Computed values

HSE06//r²SCAN+rVV10 gives the removal of one surface atom as ZrF4(g) on rearranged fluorinated m-ZrO₂(1̄11) with surface F, after 3.0 O/nm² are each replaced by 2 F (A = 1.33 nm² per surface cell) (remark: not checked against measurements; a rebuilt layer, which a real surface needn't reach; an upper bound) an energy cost of removal at the easiest site found, with any ligands abstracted from the surface of 1.59 eV.